Computed values

hybrid DFT (HSE06) run on beta-Si3N4 [P63/m], C on Si's site next to P on Si's site, charge 0, spin 1/2, about C1 symmetry, nucleus: C with 3 N at 1.44 to 1.46 Å, part of the defect and with the most spin finished: ¹³C isotropic hyperfine parameter a_iso = 175 MHz, anisotropic ¹³C HFC A_aniso (A∥ = A_iso + 2A_aniso) = 78.5 MHz, local spin population from Voronoi analysis = 0.651 electrons, site-projected net spin of s character (PAW sphere) = 0.038 electrons, p-orbital spin population in the atom's PAW sphere = 0.409 electrons
transition-state theory on optB88-vdW//r²SCAN+rVV10 run on Cu2O(100) with 5.6 bridging OH/nm² (model of native copper oxide), reaction butanal → C4H7O* + H* (as an enolate), lateral cell area 1.43 nm², under 10 Pa of gas (remark: r2SCAN+rVV10 missed its lab check on sticking probabilities; a lower path may exist; with estimated vibrations) finished: log10(k/s⁻¹) from the adsorbed state at 250 °C = -3.3